Computed values

crystal & space group & system & functional & remark & surface energy [J m⁻²] \\
\hline
LaAuAgGe$_2$ & I$\bar{4}$m2, tetragonal & (100) facet, 4.4 Å thick film & MS-B86bl & doubtful: it includes the strain energy of another functional's geometry & 1.0 \\
ScZr$_5$N$_6$ & C2/m, monoclinic & (010) facet, 14.5 Å thick film & HISS & doubtful: it includes the strain energy of another functional's geometry & 3.1 \\
Ti$_4$WCo$_3$ & P4/mmm, tetragonal & (110) facet, 8.5 Å thick film & PBEsol & - & 2.3 \\
YLuS$_3$ & Cmcm, orthorhombic & (110) facet, 7.1 Å thick film & mBEEF & doubtful: it includes the strain energy of another functional's geometry & 0.9 \\
TiAl & Pmma, orthorhombic & (010) facet, 5.8 Å thick film & AM05 & doubtful: it includes the strain energy of another functional's geometry & 1.8 \\
ScNbB$_3$ & Cmcm, orthorhombic & (001) facet, 6.2 Å thick film & r2SCAN & - & 3.3 \\
Ba2Se3 & I41md & (110) surface, 12.8 Å film & LDA & doubtful: it includes the strain energy of another functional's geometry & 0.4 \\
ZnP$_2$ & Pna2$_1$, orthorhombic & (100) facet, 18.4 Å thick film & r2SCAN & - & 0.6 \\
CoRhF6 & R-3 & (11-20) surface, 7.4 Å film & CHGNet 0.3.0 (machine-learned potential) & - & 0.5 \\
YNbN$_2$ & P6$_3$/mmc, hexagonal & (11$\bar{2}$0) facet, 6.3 Å thick film & HSE06 & doubtful: it includes the strain energy of another functional's geometry & 2.4 \\
Zr2FeSi2 & C2/m & (010) surface, 3.9 Å film & HSE06 & doubtful: it includes the strain energy of another functional's geometry & 2.6 \\
YAgAl & P$\bar{6}$2m, hexagonal & (10$\bar{1}$0) facet, 12.4 Å thick film & r2SCAN & - & 1.4 \\
B11 TiAu & P4/nmm, tetragonal & (100) facet, 5.0 Å thick film & HISS & doubtful: it includes the strain energy of another functional's geometry & 2.1 \\
Y$_3$PtAu$_2$In$_3$ & P$\bar{6}$2m, hexagonal & (10$\bar{1}$0) facet, 6.6 Å thick film & PBEsol & - & 1.5 \\
AgZnTe$_2$ & I$\bar{4}$2d, tetragonal & (110) facet, 6.6 Å thick film & r2SCAN & - & 0.4 \\
Pd2AuSn4 & R-3m & (10-11) surface, 11.2 Å film & optB86b-vdW & doubtful: it includes the strain energy of another functional's geometry & 0.8 \\